DFT results

## VRh2 (space group Pnma)
r²SCAN results
modulus of rigidity (G): 75 GPa
modulus of elasticity: 205 GPa

## intermetallic Dy3Pd2Hg3 (space group P-62m)
r²SCAN results
modulus of rigidity (G): 30 GPa
modulus of elasticity: 81 GPa

## Sc3Ni2Si3 (scandium nickel silicide) (space group Cmcm)
r²SCAN results
modulus of rigidity (G): 82 GPa
modulus of elasticity: 203 GPa